Simulation summary

In-substituted polar orthorhombic HfO₂ with In on 6.25% of cation sites and 1.56% of the O sites vacant to compensate it, (111) film at -2% biaxial strain, one quasi-random Hf30In2O63 cell
functional: r²SCAN+rVV10
mean BEC of In: 3.61 e
mean BEC of Hf: 5.17 e
mean BEC of O: -2.58 e

P21/c monoclinic phase of Hf₀.₅Zr₀.₅O₂ with In dopants at 18.8% of cation sites and charge-neutralizing O vacancies at 4.69% of sites, stress-free, one quasi-random Hf13Zr13In6O61 cell
functional: r²SCAN+rVV10
mean BEC of In: 3.50 e
mean BEC of Hf: 5.02 e
mean BEC of Zr: 5.20 e
mean BEC of O: -2.52 e

HfO₂:In,Ta (12.5 and 12.5 cat%, respectively) in the monoclinic P21/c phase, stress-free, one quasi-random Hf24In4Ta4O64 cell
functional: r²SCAN+rVV10
mean BEC of In: 3.62 e
mean BEC of Hf: 5.17 e
mean BEC of Ta: 6.18 e
mean BEC of O: -2.55 e

ZrO₂:In,Nb (6.25 and 6.25 cat%, respectively) in the monoclinic P21/c phase, stress-free, one quasi-random Zr28In2Nb2O64 cell
functional: r²SCAN+rVV10
mean BEC of In: 3.72 e
mean BEC of Zr: 5.32 e
mean BEC of Nb: 6.31 e
mean BEC of O: -2.64 e